compound	case	theory	remark	mean size of the quadrupole coupling C_Q of ¹⁷O (over all) [MHz]	mean size of the quadrupole coupling C_Q of ¹⁷O (over the 30 bonded to 3 metals) [MHz]	mean size of the quadrupole coupling C_Q of ¹⁷O (over the 76 bonded to 4 metals) [MHz]
In<sub>2</sub>O<sub>3</sub> with an amorphous structure	108 O atoms, defect-free, quenched sample 5	DFT-r2SCAN	such values missed their lab check; a learned potential made the glass	2.92	4.52	2.30